First-principles data

Q: What does MS2 give for MgLaLuO4 (No. 107) (under an applied pressure of 6 GPa)?
A: The volume per atom is 12 A^3/atom.

Task: estimate the GFN1-xTB (tight binding) result for InGa5As6 (No. 156).
Answer: volume per atom 24 A^3/atom

Q: What does DFT-PBEsol give for Ba2ZrSnO6 (P4/mmm) (+0.5% uniaxial strain along [100])?
A: The volume per atom is 14 A^3/atom.

Task: estimate the PET-OMat-S (machine-learned potential) result for LaTiGa4 (No. 191).
Answer: volume per atom 20 A^3/atom